Simulation summary

Ge1 S3 Sn4 Te2 (No. 160)
functional: DFT-PBE
remark: doubtful: the gap is so narrow that the bands may be crossed or inverted
theoretical Eg: 0.07 eV

ordered Ta0.2Nb0.8P (No. 166)
functional: DFT (r2SCAN)
density of states within about 0.2 eV of the Fermi energy: 0.673 states/eV per atom